{"compound": "intermediate (IM) formed from BCl3 and GeH2 en route to the insertion product BCl2GeH2Cl in the gas phase", "system": "multiplicity 1, old and new bonds coexisting, off-pathway", "method": "ωB97X-D3(BJ)", "B-Cl bond length (bond that breaks during the reaction) [Å]": 1.94, "Mayer bond order (MBO) of the B–Cl bond cleaved during the reaction": 0.84, "d(B–Ge) for the bond formed by the reaction [Å]": 2.56, "Mayer bond order of the new B–Ge bond made by the reaction": 0.19, "d(Ge–Cl) for the bond formed by the reaction [Å]": 2.38, "Mayer bond order of the new Ge–Cl bond made by the reaction": 0.56}